Q: What does PET-OMat-S (machine-learned potential) give for Sc₂AlInN₄ (Fmmm)?
A: The bulk modulus is 197 GPa.

Task: estimate the GW (G0W0@PBE) result for HfPtS₄ (P2/m) (-4.5% strain along the [001] axis, no transverse cell relaxation).
Answer: calculated band gap 1.27 eV

Q: What does rev-vdW-DF2 give for SnGe₂C (P3m1)?
A: The lattice constant a is 3.193 Å, the lattice constant c is 8.672 Å, the density is 5.984 g/cm³ and the mean distance to the nearest neighbour is 2.185 Å.

Q: What does GGA-PBEsol give for YGa2AlN4 (Pm) (remark: without LO-TO splitting)?
A: The highest zone-center phonon frequency is 772 cm-1.

Task: estimate the LDA result for ZrBeSi (P63/mmc) (-3% biaxial strain in the (11-20) plane).
Answer: energy relative to the unstrained cell 29.48 meV/atom and mean in-plane stress, positive in tension -11.96 GPa

Task: estimate the r²SCAN result for GeScSbSe2Te2 (I-4m2) (-2.4% uniaxial strain along [001]).
Answer: mean transverse strain 0.207 %

Task: estimate the GGA-PBEsol result for LiRuGa₂ (Fm-3m).
Answer: density of states within about 0.2 eV of the Fermi level 0.406 states/eV per atom, mean Fermi velocity 7.179 10⁵ m/s, Drude plasma energy (mean over directions) 6.619 eV and resistivity times mean free path, ρλ (mean over directions) 8.638 10⁻¹⁶ Ω m²

Task: estimate the MACE-MPA-0 (machine-learned potential) result for CsAu₃Se₂ (P-3m1) (using the CsAu₃S₂ cell parameters).
Answer: bulk modulus 7 GPa